compound, case, functional, remark, result
CH3OH adsorbed on Ru(0001) precovered with 11.8 O per nm², 1.02 nm² cell, rev-vdW-DF2, -, net Bader charge on the adsorbate 0.12 e; work function change on adsorption -0.95 eV; highest harmonic wavenumber of the adsorbate 3525 cm-1
MoO2Br2(ads) on O-precovered Mo(110) with an O areal density of 8.0 × 10^14 cm⁻², 1.12 nm² surface supercell, rev-vdW-DF2, "the layer rearranges into a higher form than its reference, and a lower one may exist; it may split as it lands", net Bader charge on the adsorbate -2.17 e; work function change on adsorption -0.17 eV; highest harmonic wavenumber of the adsorbate 521 cm-1
BF3 precursor or reactant on an unpassivated monoclinic HfO2(-111) surface, "not dissociated, surface concentration 0.76E14 cm-2", r2SCAN+rVV10, -, net Bader charge on the adsorbate -0.02 e; vacuum level shift on adsorption 0.53 eV
"XeF2 adsorption complex on OH-covered amorphous SiO2, with 4.1 OH groups/nm²", "not dissociated, surface concentration 0.69E14 cm-2", r2SCAN+rVV10, "one small patch, and a learned potential made the glass; the surface is metastable, as it has a lower form; at best metastable, as a reacted form is lower in r2SCAN+rVV10", net Bader charge on the adsorbate 0.00 e; vacuum level shift on adsorption -0.04 eV
CH3 adsorbed on Rh(111) precovered with 7.9 CH3 per nm², 1.01 nm² cell, rev-vdW-DF2, "the layer rearranges into a higher form than its reference, and a lower one may exist; the search may have missed a lower arrangement of the layer", net Bader charge on the adsorbate -0.16 e; work function change on adsorption 0.20 eV; highest harmonic wavenumber of the adsorbate 3095 cm-1
"BuNH2 adsorbed on TiN(111), with a full layer of O in the places of the next N", "not dissociated, surface concentration 1.08E14 cm-2", r2SCAN+rVV10, an idealized termination; a bond of the surface opens, net Bader charge on the adsorbate 0.17 e; work function change on adsorption -2.34 eV
"adsorption system of AlF3 on hydroxylated Al2O3(0001) (α phase), 15.3 bridging OH nm^-2", "not dissociated, surface concentration 0.73E14 cm-2", r2SCAN+rVV10, -, net Bader charge on the adsorbate -0.04 e; vacuum level shift on adsorption 0.96 eV
IrO(chd) adsorbed on Ir(211), "chd: 1,3-cyclohexadiene", rev-vdW-DF2, -, net Bader charge on the adsorbate -0.38 e; work function change on adsorption (one adsorbate per 1.09 nm²) -0.82 eV; highest harmonic wavenumber of the adsorbate 3056 cm-1